Simulation summary

| compound | space group | system | experiment | functional | remark | result |
|---|---|---|---|---|---|---|
| TiAl3-type Pd3In | I4/mmm | - | - | PET-OMat-S (machine-learned potential) | - | lowest zone-centre optic mode frequency (negative when imaginary) 122.4 cm^-1 |
| Sr2GaO4 | I4/mmm | on the lattice of Sr2AlO4 | - | HSE06 | doubtful: the average over energy may be far from the value at the Fermi level itself, and can even change the other way | density of states within about 0.2 eV of the Fermi energy 0.894 states/eV per atom |
| tantalum monosulfide | R-3m, rhombohedral | - | - | SCAN+rVV10 | - | density of states within about 0.2 eV of the Fermi energy 0.831 states/eV per atom; avg. Fermi velocity v_F 5.461 10⁵ m/s |
| BaCuAlSi2 | I-4m2 | - | - | PBEsol | without LO-TO splitting | highest phonon wavenumber at q = 0 (without LO–TO splitting) 358 cm^-1 |
| Br4I2MgTh | C2/m, monoclinic | - | - | HSE06+D3(BJ) | - | average electron effective mass 1.06 m0 |
| GeO8Si3 | R-3, rhombohedral | - | - | PBEsol | doubtful: two programs disagree under PBEsol | average κ_L at room temperature 15.01 W/(m·K); lattice thermal conductivity κ_L along c at room temperature 17.45 W/(m·K); isotopically pure lattice thermal conductivity κ_pure at room temperature, averaged over x, y and z 15.31 W/(m·K) |
| HgMg3Se4 | P-43m, cubic | biaxially strained by +2.4% in the (111) plane, cell otherwise fixed | - | r2SCAN0 | - | computed direct band gap 2.934 eV |
| MoPt2-type Pt2V | Immm, orthorhombic | (010) plane strained biaxially by -1.5% | - | r2SCAN | - | lowest zone-centre optic mode frequency (negative when imaginary) 108.2 cm^-1 |
| Sr2SSe | P4/mmm | - | - | LDA | - | mean atomic volume 28 A^3/atom |
| CuInS4Si | I-4, tetragonal | - | - | PET-OMAD-S+D3(BJ) (machine-learned potential) | - | bulk modulus 48 GPa |
| HfIn6 | Fm-3m | - | - | WC | - | ΔH_f -0.1 eV per atom |
| Pt5Pb3 | Cmmm | - | - | PBEsol | - | density of states within about 0.2 eV of the Fermi energy 0.548 states/eV per atom |
| NbPdTa2 | P4/mmm, tetragonal | - | - | PBEsol | - | density of states within about 0.2 eV of the Fermi energy 0.924 states/eV per atom; avg. Fermi velocity v_F 3.778 10⁵ m/s; Voigt–Reuss–Hill shear modulus 71.88 GPa; Hill Young's modulus E_H 193.9 GPa; c11 316.2 GPa; c12 143.1 GPa |
| ZnI2 | P-3m1 | - | formation enthalpy -208 kJ/mol (CdI2 type) | BEEF-vdW | - | ΔH_f -0.7 eV per atom |
| AlBiF6 | R-3, rhombohedral | - | - | HSE06 | - | unit-cell parameter a 5.535 angstrom; unit cell dimension c 14.09 angstrom; crystal density 4.664 g/cm³; mean NN distance 1.868 angstrom; shortest Bi–neighbor distance in the first coordination shell 2.269 angstrom; maximum first-shell bond length around bismuth 2.269 angstrom |
| Sc3SbBi2 | P-3m1 | - | - | OFR2 | - | ΔH_f -0.9 eV per atom |
| Al9Ni2Sr | P6/mmm, hexagonal | - | - | WC | - | mean atomic volume 17 A^3/atom |
| Au8Cu3Mn | C2/m, monoclinic | - | - | SevenNet-0 (machine-learned potential) | doubtful: the cell and its end members may not have kept one structure | E_mix (ref. Au2Cu and Au2Mn, both I4/mmm) 1.619 meV per atom |
| LiY4Zn2Al | R-3m | - | - | HSE06 | - | mean atomic volume 24 A^3/atom |
| Pd2TiZn | I4/mmm, tetragonal | - | - | PBEsol | - | c13 145.8 GPa; c33 258.2 GPa; c44 85.33 GPa; orientationally averaged unscreened plasma frequency 1.818 eV; Drude ħω_p (ab-plane component) 1.861 eV; intraband plasma energy for polarisation parallel to the c axis 1.729 eV |
| C2HfNb | R3m, rhombohedral | fixed TiNbC2 cell | - | r2SCAN | - | computed E_g 0.0 eV |
| In2SbAs | P-4m2 | - | - | PBEsol | - | c44 29.35 GPa; Poisson's ratio (Voigt–Reuss–Hill average) 0.300; calculated Vickers hardness (empirical relation) 3.380 GPa; longitudinal wave velocity of the polycrystalline aggregate 3.728 km/s; transverse elastic wave velocity in the polycrystal 1.992 km/s; Debye temperature from elastic wave velocities 210.0 K |
| B3KS5 | P1, triclinic | uniaxial strain ∥ [010]: +2.4%, transverse dimensions constant | - | HSE06 | - | computed E_g 3.7 eV |
| B3Ca4LiN6 | Im-3m, cubic | fixed LiSr4B3N6 cell | - | PBEsol | doubtful: two programs disagree under PBEsol | lowest zone-centre optic mode frequency (negative when imaginary) 51.05 cm^-1 |